formula  space group  functional  effective hole mass 8° away from the [10−1] direction [m_e]  hole effective mass along the b axis [m_e]  effective hole mass 10° away from the [101] direction [m_e]
Be<sub>2</sub>F<sub>8</sub>RbTl  C2/m  DFT-r2SCAN  7.8  20  32